Aurivillius-phase strontium bismuth tantalum oxide (space group Cmc21, No. 36), Pt atom occupying a Sr lattice site by r²SCAN → d_min(Pt–O), q = +4 2.01 angstrom, distance of the Pt atom from the lattice site, charge +4 0.98 angstrom, d_min(Pt–O), q = +2 1.99 angstrom, distance of the Pt atom from the lattice site, charge +2 0.82 angstrom, d_min(Pt–O), q = 0 2.01 angstrom, distance of the Pt atom from the lattice site, charge 0 1.82 angstrom
surface reaction CH3Br_ads → CH3_ads + Br_ads on tetragonal MoSi2(110) terminated by both Mo and Si atoms by r²SCAN+rVV10//rev-vdW-DF2 (remark: the same calculation in rev-vdW-DF2 missed its lab check) → activation barrier relative to the adsorbed reactant 0.90 eV, apparent activation barrier, referenced to the gas-phase reactant 0.02 eV
(001)-oriented polar orthorhombic ZrO2 film (space group Pca2_1) between two short-circuited RhAl(110) electrodes, 8 cation planes thick, CsCl-type RhAl strained to fit the film, abrupt single-domain model, polarization counted from cubic fluorite, polarized from bottom to top, with one O moved from the film's outermost layer into the electrode at the top interface, one per 80 Å², neutral cell by r²SCAN+rVV10 (remark: not checked against measurements; an electrode reconstructed; the defect may be spread over several sites) → distance from the vacancy to the nearest Zr atom after relaxation 1.85 angstrom, distance from the vacancy to the nearest Rh atom after relaxation 1.81 angstrom, distance from the vacancy to the nearest O atom after relaxation 2.45 angstrom, distance from the vacancy to the nearest Al atom after relaxation 2.09 angstrom, relaxed nearest-neighbour distance from the displaced O to Rh 2.17 angstrom, distance from the moved O to the nearest O (after relaxation) 2.98 Å
reaction Ti(CH3)2Cp2* → Ti(CH2)(CH3)Cp2* + H* on N/Ti-terminated TiN(100) by harmonic transition-state theory on RPBE//rev-vdW-DF2 (remark: the reactant is unbound in this method, so this means little) → log10 of the forward rate coefficient in s⁻¹ at 200 °C -3.9, log10 of the forward rate coefficient in s⁻¹ at 300 °C -1.2, log10 of the forward rate coefficient in s⁻¹ at 400 °C 0.6
amorphous indium zinc oxide with an atomic In:Zn ratio of 1:2, O atom (bonded to 1 In and 3 Zn at 2.02 to 2.14 Å), melt-quench model no. 3, without defects by r²SCAN (remark: such values missed their lab check; a learned potential made the glass; the sign means little, as η is near 1) → ¹⁷O NMR quadrupolar coupling parameter C_Q -3.17 MHz, η_Q 0.99
wurtzite AlN (space group P63mc), Fe on Al's site, charge +2, 3 unpaired electrons by r²SCAN (remark: rough, as its electronic state depends on the k-points; the force constants are rough) → smallest eigenvalue of the on-site force-constant matrix of Fe 21.1 eV/Å², Fe self-force constant in the principal direction of intermediate stiffness 25.9 eV/Å², on-site force constant of Fe along the stiffest direction 27.1 eV/Å²
cubic ordered Ga0.25Al0.75P (space group P-43m, No. 215), Pb atom occupying an Al lattice site, ordered phase of the alloy by DD-RSH-CAM (remark: a lower state may be missing; this method missed its lab check on levels) → free-to-bound emission linewidth at room temperature (hole capture in charge state 0) 0.29 eV
α-cristobalite SiO2(101) with 4.9 single silanols per nm², reaction O-GeCl3* + H2O → O-GeCl2(OH)* + HCl (co-reactant's ligand exchange; following O-H* + GeCl4 → O-GeCl3* + HCl; the grafted Ge is bonded to one O of the surface), 1.63 nm² cell by transition-state theory on rev-vdW-DF2//r²SCAN+rVV10 (remark: r2SCAN+rVV10 missed its lab check on barriers) → log10 of the barrier-crossing rate in s⁻¹ per vacant site from the gas phase at 100 °C and 1 Torr -0.6, log10 of the barrier-crossing rate in s⁻¹ per vacant site from the gas phase at 200 °C and 1 Torr -0.4, log10 of the barrier-crossing rate in s⁻¹ per vacant site from the gas phase at 300 °C and 1 Torr -0.3, log10 of the barrier-crossing rate in s⁻¹ per vacant site from the gas phase at 400 °C and 1 Torr -0.3, log_10 k(100 °C) for barrier crossing by the adsorbed reactant (k in s⁻¹) 1.8, log_10 k(200 °C) for barrier crossing by the adsorbed reactant (k in s⁻¹) 3.7
a-InGaZnO (In:Ga:Zn = 1:4:1), O atom (bonded to 2 In and 1 Ga; 3.89 Å from the defect) at an O vacancy holding one H (charge -1; as H on metal; the missing O was bonded to 1 In, 2 Ga and 1 Zn; nearest metals Zn at 2.1 Å, In at 2.2 Å, Ga at 2.2 Å, Ga at 2.8 Å and Zn at 3.1 Å) by r²SCAN (remark: not checked against measurements; a learned potential made the glass; it may ionize in a larger cell; metals trap two of the electrons, and in HSE06 such forms are almost never as stable as charge +1; without the cell's charged background, about 0.2 eV higher per unit of positive charge; with the core hole its sign may differ) → initial-state O 1s core-level shift (CLS) from the mean O binding energy in the defect-free film -0.60 eV, ΔE_B(O 1s, initial state) with respect to the same site in the defect-free cell -0.15 eV
amorphous indium zinc oxide with an atomic In:Zn ratio of 5:1, In atom (bonded to 6 O and 1 H; to 6 O without the defect; 2.06 Å from the defect) at an O vacancy holding one H (charge +1; as H on metal; the missing O was bonded to 3 In and 1 Zn; nearest metals In at 1.8 Å, In at 2.0 Å, Zn at 2.2 Å, In at 2.4 Å and In at 3.4 Å) by HSE06 on r²SCAN geometries (remark: such values missed their lab check, which had only other elements; a learned potential made the glass; includes a lasting rearrangement of the glass; the sign means little, as η is near 1) → nuclear quadrupole interaction constant C_Q(¹¹⁵In) -237 MHz
monolayer of WSe2, recoil ejection of Se from the surface, kick 50° from the outward normal at a random open azimuth to the Se atom, which has 3 Se-W bonds to the surface and is outermost, 1.51 nm² cell at 0 K, one trajectory after a recoil of 7.022 eV by r²SCAN molecular dynamics → increase in potential energy at t = 271.16 fs 5.90 eV
GeSe glass, reaction Ge-Se + HF → Ge-F + H-Se of one molecule with one Ge-Se bond, for one 2.55 Å Ge–Se bond chosen for its low-energy transition state, attacked Ge coordinated by 2 Se, leaving Se by 2 Ge, Ge–Se–Ge angle 107° by PBE0-D3(BJ) on r²SCAN+rVV10 geometries (remark: a learned potential made the glass) → calculated supercell bandgap at the Γ point prior to insertion of the molecule 1.92 eV, calculated Γ-point electronic gap of the cell in the initial state (molecule in place, not yet reacted) 1.94 eV
cubic ordered AlSb0.75As0.25 (space group P-43m, No. 215), Sr atom occupying an Al lattice site, ordered alloy, under the most favorable growth conditions for the defect, Δμ_Sr = -2.3 eV and Δμ_Al = -0.42 eV relative to the elemental phases by r²SCAN+rVV10 with HSE06 band edges (remark: not converged with the cell's size; not checked against measurements) → formation energy at the VBM for charge state +1 2.60 eV, formation energy at the VBM for charge state 0 2.56 eV, formation energy at the VBM for charge state -1 3.12 eV, formation energy with the Fermi level at midgap 2.40 eV
elementary step cyclo[CH2CH2CH2CH2CH2CH]_ads → cyclo[CH2CH2CH2CH2CHCH]_ads + H_ads at the Si-terminated Mo5Si3(110) surface by r²SCAN+rVV10//rev-vdW-DF2 (remark: not checked against measurements) → reaction energy for separately adsorbed reactants and products -0.50 eV
shorted ferroelectric capacitor with P4mm PbZr0.5Ti0.5O3(001) meeting the terminal Rh plane of RhAl(001) at both interfaces, 17 cation planes thick, ending in (Zr,Ti)O2, ordered alloy, CsCl-type RhAl strained to fit the film, abrupt single-domain model by LDA on r²SCAN+rVV10 geometries (remark: the same calculation in r2SCAN+rVV10 missed its lab check; the electrode is strained by up to 5.2%; carriers spilled into the film in r2SCAN+rVV10, so barriers and fields reflect a pinned band edge, not the interface; includes any change in the interface's bonding) → Δφ_Bn on switching P from pointing toward the electrode to pointing away from it 1.29 eV
H-capped Si(111) (one H per top Si) after extra H uptake of 10.4 per nm², recoil ejection of H from the surface, PKA: outermost H with 1 H–Si bond to the surface, direction: outward normal, cell: 1.15 nm², temperature: 0 K by r²SCAN → H–Si bond length to the surface before the recoil 1.49 angstrom, q(H) of the kicked atom (Bader partitioning, before recoil) -0.62 e